crystal & symmetry & system & theory & result \\
\hline
In$_2$GaN$_2$As & P3m1 & applied [1$\bar{1}$00]–[11$\bar{2}$0] shear of +3% & DFT (r2SCAN) & DOS near E$_F$ (about ±0.2 eV) 0.075 states/eV per atom; total energy per atom referenced to zero strain 2.451 meV atom⁻¹; shear stress 1.565 GPa \\
SnSi$_3$ & Pmn2$_1$ & - & DFT (r2SCAN) & calculated density 3.602 g/cc; average nearest-neighbor distance 2.406 angstrom; lattice constant a 4.038 angstrom; cell parameter along the b axis 8.101 angstrom; cell parameter along the c axis 5.719 angstrom; average of the 4 shortest interatomic distances from the Sn site 2.579 angstrom \\
MgY$_2$SiN$_4$ & I$\bar{4}$2m & - & rMGGAC & calculated bandgap 1.85 eV \\
Ni2AuSn2 & P3m1 & at 9 GPa & DFT (r2SCAN) & DOS near E$_F$ (about ±0.2 eV) 0.356 states/eV per atom \\